crystal	symmetry	theory	remark	result
Tl3PrTe4	R-3m, #166	r2SCAN	4f moments left out	magnetization M 0.00 Bohr magnetons per atom
GdCu2I5	C2/c, #15	r²SCAN+rVV10	-	magnetization M 0.88 Bohr magnetons per atom
Li4Ca3Si2N6	C2/m, #12	r2SCAN	-	ρ 2.87 g/cm3; E_coh 4.53 eV atom⁻¹
Ce2OBr	I-4m2, #119	r²SCAN+rVV10	-	magnetization M 0.00 Bohr magnetons per atom
W2NiBe2Si	C2/m, #12	r2SCAN	-	ρ 11.63 g/cm3; energy above the convex hull of competing phases -74 meV atom⁻¹; E_coh 5.91 eV atom⁻¹; density of states at the Fermi level 0.14 per eV per atom
La2Th2O7	P-4m2	G0W0@r²SCAN	-	computed direct–fundamental quasiparticle gap difference (G₀W₀, electron–hole interaction neglected) 0.05 eV
KRhO3	Pm-3m	r2SCAN	-	magnetization M 0.48 Bohr magnetons per atom
LiEuSb	Pnma, #62	r2SCAN	-	bulk modulus 37 GPa